AM05 run on L12 Pt3Co, magnetic configuration: parallel finished: electronic density of states near the Fermi level (within about 0.4 eV) = 1.345 states/eV per atom, spin polarization near the Fermi level = -42.61 %, largest on-site spin moment = 1.875 μ_B [lab value: Pt3Co (L1_2 ordered, Pm-3m): ordered moment = 1.64 μB (for Co, bulk, chemically ordered, polarized neutron scattering)]
GFN1-xTB (tight binding) run on ReNb2ZrS8 (P3m1, #156) (remark: doubtful: it relaxed to a cell whose proportions differ from the given one's by over 8%) finished: electronic density of states near the Fermi level (within about 0.4 eV) = 0.813 states/eV per atom
r2SCAN run on NbW3Co8 (P-4m2) finished: electronic density of states near the Fermi level (within about 0.4 eV) = 1.035 states/eV per atom, spin polarization near the Fermi level = -22.57 %, largest on-site spin moment = 1.878 μ_B
r2SCAN run on Zr3Sc6SO2 (C2/m, #12), shear strain of +2.25% between the [001] and [010] directions finished: electronic density of states near the Fermi level (within about 0.4 eV) = 0.862 states/eV per atom, strain-induced change in total energy = 1.403 meV/atom, τ = 1.050 GPa
r2SCAN run on Ta3AgAu (Fmm2), I4mm order finished: electronic density of states near the Fermi level (within about 0.4 eV) = 0.558 states/eV per atom
LDA run on Ti4HfTe10 (P-3m1, #164) finished: electronic density of states near the Fermi level (within about 0.4 eV) = 0.527 states/eV per atom
OFR2 run on Zn2In2Pb3P4 (P-3m1, #164) finished: electronic density of states near the Fermi level (within about 0.4 eV) = 0.279 states/eV per atom
PBEsol run on Cu6Ba3SiGe2 (C2/m, #12), C2/m site ordering, fraction of unlike pairs = 56% finished: electronic density of states near the Fermi level (within about 0.4 eV) = 0.453 states/eV per atom, total energy with respect to the C2/m configuration with 67% unlike-atom pairs = -0.049 meV/atom
SCAN+rVV10 run on CoAu2GeS4 (Pmn21, #31), nonmagnetic calculation finished: electronic density of states near the Fermi level (within about 0.4 eV) = 0.557 states/eV per atom
PBEsol run on Zr4Ba4O11 (Amm2, #38) finished: electronic density of states near the Fermi level (within about 0.4 eV) = 0.155 states/eV per atom
PBEsol run on MnAg6Pt2 (Immm), spins alternating (001) planes finished: electronic density of states near the Fermi level (within about 0.4 eV) = 0.306 states/eV per atom, largest on-site spin moment = 3.973 μ_B, energy relative to the FM-initialized state = -9.45 meV per Mn atom
PBEsol run on Fe4N3 (I4/mmm), no spin finished: electronic density of states near the Fermi level (within about 0.4 eV) = 1.506 states/eV per atom
LDA run on TaB2F8 (C2/m, #12) finished: electronic density of states near the Fermi level (within about 0.4 eV) = 0.601 states/eV per atom
HSE06 run on Pt2La8Se2TeS3 (C2/m, #12), -2.25% biaxial strain in (100), no Poisson relaxation finished: electronic density of states near the Fermi level (within about 0.4 eV) = 0.455 states/eV per atom, strain-induced change in total energy = 18.07 meV/atom, average of the two in-plane principal stresses (tension taken as positive) = -4.973 GPa
BLYP run on Ba4CuAgAu2O8 (I4/mmm) finished: electronic density of states near the Fermi level (within about 0.4 eV) = 0.721 states/eV per atom
PBEsol run on Hf7Rh6 (R-3m) finished: electronic density of states near the Fermi level (within about 0.4 eV) = 0.794 states/eV per atom